Calculated properties

According to GGA-PBEsol, FeCoNiB3 in Cm has a N(E) within ~0.4 eV of E<sub>F</sub> of 0.468 states/eV per atom, a spin polarization around the Fermi energy of -2.96 % and a max. atomic spin moment m<sub>s</sub> of 0.626 μB.
At the r²SCAN level, RhAg<sub>2</sub>F<sub>8</sub> in C2/m, no. 12 (remark: doubtful: it relaxed to a cell whose proportions differ from the given one's by over 8%) shows a N(E) within ~0.4 eV of E<sub>F</sub> of 0.384 states/eV per atom, a spin polarization around the Fermi energy of -69.99 % and a max. atomic spin moment m<sub>s</sub> of 0.839 μB.
According to r²SCAN, a Ga<sub>Sn</sub> center (next to 4 Ag, 2 Cu and 8 Ni) in Ni<sub>8</sub>AgCu<sub>3</sub>Sn<sub>4</sub> in P4/mmm, no. 123 (1 in 8) has a N(E) within ~0.4 eV of E<sub>F</sub> of 0.550 states/eV per atom.
At the GGA-PBEsol level, a neutral Pd<sub>Nb</sub> center in Nb<sub>2</sub>Pd<sub>9</sub>Bi in P4/mmm, no. 123 (24-atom cell) shows a N(E) within ~0.4 eV of E<sub>F</sub> of 0.548 states/eV per atom.
According to r²SCAN, a S dopant on an O site (site 3 of 4) in orthorhombic V2TiMoO8 in Cmm2, No. 35 (1 of 16 replaced) has a N(E) within ~0.4 eV of E<sub>F</sub> of 0.322 states/eV per atom and a max. atomic spin moment m<sub>s</sub> of 1.507 μB.
According to HSE03, a neutral N interstitial in Hf3B2Bi in P63/mmc (36-atom cell) has a N(E) within ~0.4 eV of E<sub>F</sub> of 0.319 states/eV per atom.
At the r²SCAN+SOC level, a neutral Vac<sub>Mg</sub> center in BaMg<sub>2</sub>PtSi in I4mm, no. 107 (25-atom cell) (remark: doubtful: the average over energy may be far from the value at the Fermi level itself, and can even change the other way) shows a N(E) within ~0.4 eV of E<sub>F</sub> of 0.477 states/eV per atom.
According to HSE, La2CuZnSi2 in P-6m2 has a N(E) within ~0.4 eV of E<sub>F</sub> of 0.534 states/eV per atom.
At the r²SCAN level, a neutral Vac<sub>Ti</sub> center (site 1 of 2) in Ti<sub>3</sub>WSi<sub>8</sub> in C222, no. 21 (24-atom cell) shows a N(E) within ~0.4 eV of E<sub>F</sub> of 0.300 states/eV per atom.
According to r²SCAN+SOC, a Ge<sub>C</sub> center in rock salt titanium(IV) carbide in Fm-3m, no. 225 (1 in 27) has a N(E) within ~0.4 eV of E<sub>F</sub> of 0.152 states/eV per atom.
According to r²SCAN+D3(BJ), a Ge<sub>Ta</sub> center (13-fold site) in Ta<sub>2</sub>Se in P4/nmm, no. 129 (1 in 16) has a N(E) within ~0.4 eV of E<sub>F</sub> of 0.459 states/eV per atom.
At the r²SCAN level, ZrTi<sub>3</sub>Te<sub>12</sub> in Cm, no. 8 shows a N(E) within ~0.4 eV of E<sub>F</sub> of 0.316 states/eV per atom.
According to r²SCAN+SOC, W substituting for Ta (16-fold site) in Ta3Nb3Co7 in R3m (1 in 12) has a N(E) within ~0.4 eV of E<sub>F</sub> of 1.139 states/eV per atom.
At the HSE level, Hf3ZrIn4N8 in I4mm shows a N(E) within ~0.4 eV of E<sub>F</sub> of 0.141 states/eV per atom.
At the BEEF-vdW level, Ta<sub>4</sub>GaC<sub>3</sub> in P6<sub>3</sub>/mmc, no. 194 shows a N(E) within ~0.4 eV of E<sub>F</sub> of 0.303 states/eV per atom.
At the r²SCAN-L level, an O<sub>N</sub> center in V<sub>3</sub>Ga<sub>2</sub>N in P4<sub>1</sub>32, no. 213 (1 in 4) shows a N(E) within ~0.4 eV of E<sub>F</sub> of 0.686 states/eV per atom.